DFT results

formula, method, remark, result
one Se atom on free-standing graphene with a trivacancy, transition-state theory on HSE06-D3(BJ) on r²SCAN+rVV10 geometries, "not checked against measurements; bonds of the sheet break open; only between two bound sites, not for getting free; assumes that the spin changes freely; rough, by a factor of ten or more; no tunnelling", "log10 of the hopping rate in 1/s over the barrier through the sheet, from the landing position at 25 °C -4.4; log10 of the hopping rate in 1/s over the barrier through the sheet, from the landing position at 400 °C 5.1"
one HF molecule on free-standing monolayer h-BN with a four-atom hole (one N and its three neighbours) whose 6 rim atoms each carry one H, transition-state theory on HSE06-D3(BJ) on r²SCAN+rVV10 geometries, "not checked against measurements; rough, by a factor of ten or more; no tunnelling", "per-pore rate of crossing the membrane barrier as log₁₀(r/s⁻¹), from the free gas at 25 °C and 1 bar 0.7; per-pore rate of crossing the membrane barrier as log₁₀(r/s⁻¹), from the free gas at 400 °C and 1 bar 3.0"